Simulation summary

Q: What does DFT-PBEsol give for gamma-germanium(IV) nitride?
A: The electron band mass is 0.39 m₀.